First-principles data

r²SCAN run on tetragonal TiFe4Si3 (space group P4/mmm, No. 123) finished: cell volume per atom = 10.7 A^3/atom
r2SCAN+U run on gillespite-type BaCrSi4O10 finished: number of 2p electrons per oxygen atom in filled states = 5.2, occupied O 2p band center relative to the valence band maximum = -4.77 eV
r²SCAN run on NbNi2Ir (space group P4/mmm) finished: minimum niobium–iridium bond distance d_min = 2.63 Å, minimum Ni–Ni interatomic distance = 2.63 Å
r2SCAN+rVV10 run on monoclinic TiSiTe6 (space group C2/m, No. 12) finished: minimum titanium–silicon bond distance d_min = 2.57 Å, minimum silicon–tellurium bond distance d_min = 2.66 Å, minimum titanium–tellurium bond distance d_min = 2.83 Å, minimum Te–Te interatomic distance = 2.84 Å
r²SCAN run on orthorhombic Sr3Ca5 (space group Cmmm, No. 65) finished: cell volume per atom = 47.9 A^3/atom
r2SCAN+rVV10 run on monoclinic La4AsTeSe2 (space group P2/m, No. 10) finished: elastic constant C11 = 117 GPa, elastic constant C12 = 36.9 GPa, elastic constant C13 = 54.4 GPa, elastic constant C22 = 119 GPa, elastic constant C23 = 55.1 GPa, elastic constant C33 = 98.1 GPa
r2SCAN + SOC run on Rb2Ca(CO3)2 (space group R-3m) finished: spin-splitting energy ΔE (VB) = 0.00 meV, valence-band spin-splitting coefficient α = 0.00 eV Å, spin-splitting energy ΔE (CB) = 0.00 meV, conduction-band spin-splitting constant α = 0.00 eV Å
r²SCAN run on monoclinic Pd(SeO3)2 (space group P2_1/c, No. 14) finished: avg. Bader charge (Pd) = 1.56 e, avg. Bader charge (Se) = 2.09 e, avg. Bader charge (O) = -0.96 e